Simulation summary

When Ti6AuTe2 (space group No. 189) is calculated with SCAN (remark: doubtful: the average over energy may be far from the value at the Fermi level itself, and can even change the other way), the electronic DOS in a window of about ±0.2 eV centered on the Fermi energy is 0.596 states/eV per atom. We ran PET-OMat-S (machine-learned potential) on Nb7Ir (space group No. 139) and found that its compression modulus is 196 GPa. When ordered In0.4Al0.6Sb (space group No. 160) is calculated with r2SCANh, the calculated direct band gap is 1.422 eV. We ran DD-RSH-CAM on LuS2 (space group C2/m) and found that its calculated band-gap energy is 3.2 eV. We ran LDA+SOC on NbCu3 (space group No. 123) and found that its calculated band-gap energy is 0.0 eV. We ran r2SCAN on LiTiPdGa (space group No. 216) and found that its lattice thermal conductivity at 300 K, averaged over x, y and z is 15.97 W/(m·K) and its direction-averaged lattice contribution to the thermal conductivity at 300 K with every element isotopically pure is 16.96 W/(m·K). When ScRhPdCd (space group No. 216) is calculated with PET-OMat-S (machine-learned potential), the isotropic shear modulus μ (Hill approximation) is 29.21 GPa, the E_Hill is 81.33 GPa, the elastic modulus C11 is 136.0 GPa, the elastic modulus C12 is 120.2 GPa, the elastic modulus C44 is 64.43 GPa and the ν_VRH is 0.392. We ran BEEF-vdW on KScTe2 (space group P63/mmc) and found that its lowest q = 0 optical phonon frequency ν_opt (minus sign if imaginary) is 29.63 1/cm.